Calculated properties

Crystal & Functional & Remark & Result \\
\hline
a single W adatom on Hf(0001) & r2SCAN+rVV10 & this method missed its lab check on barriers; functionals disagree on its spin; the slab's magnetism may be an artefact & lowest hopping diffusion barrier 0.091 eV \\
isolated Mn adatom on single-layer WS$_2$ & rev-vdW-DF2 & the same calculation in r2SCAN+rVV10 missed its lab check on barriers; assumes that the spin changes freely along the path; functionals disagree on its spin & lowest hopping diffusion barrier 0.286 eV \\
isolated copper adatom on the (111) surface of aluminum subjected to 1.5% tensile biaxial strain & r2SCAN+rVV10 & not checked against measurements & lowest hopping diffusion barrier 0.031 eV; energy barrier for the exchange mechanism with a surface atom 0.473 eV \\
a single Ni adatom on Ir(111) under 3% of biaxial compression & r2SCAN+rVV10 & not checked against measurements & lowest hopping diffusion barrier 0.239 eV \\
single W adatom on the Cu(111) surface alloy with 25 at.% Ta in the outermost layer & r2SCAN+rVV10 & not checked against measurements; a lower route may have been missed; a lower site may have been missed; the adatom is metastable, as it's lower once it enters or rearranges the surface; it may sink or react before it hops; the adatom is partly embedded, or the surface buckles under it; the added element's arrangement is assumed & lowest hopping diffusion barrier 0.666 eV; energy barrier for the exchange mechanism with a surface atom 0.951 eV \\
single Ge adatom on the bare W termination of WC(0001) & r2SCAN+rVV10 & this method missed its lab check on barriers & lowest hopping diffusion barrier 0.308 eV \\
single Cr adatom on θ-TaN(0001), with a full layer of NH in the places of the next N & RPBE & the same calculation in r2SCAN+rVV10 missed its lab check on barriers; the saddle is unconfirmed; an idealized termination & lowest hopping diffusion barrier 1.134 eV \\
a single Pd adatom on Si(111), with one F on each top Si atom & r2SCAN+rVV10 & this method missed its lab check on barriers; the adatom is metastable, as it's lower once it enters or rearranges the surface; it lies within the top layers, so is no ordinary adatom; the saddle lies beneath the surface; an idealized termination & lowest hopping diffusion barrier 0.285 eV \\
single sodium atom on the (0001) face of titanium & RPBE & the same calculation in r2SCAN+rVV10 missed its lab check on barriers; a barrier under about 0.01 eV isn't resolved & lowest hopping diffusion barrier 0.009 eV \\
a single Mg adatom on bare TiN(100) & RPBE & the same calculation in r2SCAN+rVV10 missed its lab check on barriers; the program warned about an electronic state & lowest hopping diffusion barrier 0.144 eV \\